Simulation summary

## ZnInGaO4 (indium gallium zinc oxide) [R3m, rhombohedral], point defect Mg_i, ordered host, defect in charge state +2
r²SCAN results
smallest eigenvalue of the on-site force-constant matrix of Mg: 9.5 eV/Å²
middle eigenvalue of the on-site force-constant matrix of Mg: 12.4 eV/Å²
on-site spring constant k_max of magnesium in the direction of greatest stiffness: 12.4 eV/Å²